Calculated properties

formula; space group; case; method; remark; nearest-neighbour Cl–Ce distance, charge state 0 [angstrom]; Cl off-site displacement, q = 0 [angstrom]
ceria (CeO2); Fm-3m; Cl incorporated on the O sublattice; r2SCAN; this charge state isn't settled; 2.60; 0.03